Simulation summary

Formula  Space group  System  measured  Functional  Result
SrB₂ (strontium diboride)  P6/mmm  -  -  PBEsol  N(E) within ~0.2 eV of E_F 0.493 states/eV per atom; average electron speed at the Fermi level 4.146 10⁵ m/s; Drude plasma energy ħω_p averaged over directions 4.589 eV; in-plane Drude plasma frequency 4.941 eV; intraband plasma energy for polarisation parallel to the c axis 3.788 eV; direction-averaged resistivity scaling figure of merit (ρ_0λ) 11.60 10⁻¹⁶ Ω m²
bcc elemental barium  -  pressurized to 3 GPa  Ba (Im-3m) at ambient pressure: density = 3.59 g/cm³; Ba (bcc, Im-3m) at ambient pressure: a = 5.01 Å (298 K)  PBEsol  a 4.514 Å; volumetric mass density 4.960 g cm⁻³; avg. NN distance r_NN 3.909 Å; shortest Ba nearest-neighbour distance 3.909 Å; maximum first-shell bond length around barium 3.909 Å; relative volume variation -20.80 %
cubic cadmium(II) telluride  -  (001) biaxial strain, ε = +1%  -  LDA  strain energy E_s 0.894 meV/atom; mean biaxial stress (tension positive) 0.438 GPa
HfO₄Sn  I4₁md  -  -  PET-OMAD-S (machine-learned potential)  V/N 12.3 Å³ per atom
BaCdO₂  P4/mmm  -  -  LDA  calculated VBM–CBM gap 0.00 eV
ordered Nb₀.₅Ta₀.₅Mo  Fm3̄m  cell parameters taken from NbWMo₂  -  PBE  N(E) within ~0.2 eV of E_F 0.594 states/eV per atom
hexagonal trilithium phosphide  -  -  -  PBEsol  electron band mass 0.29 m0
Tl2CdCl4  I4/mmm  -  -  vdW-DF2  calculated smallest direct gap 2.657 eV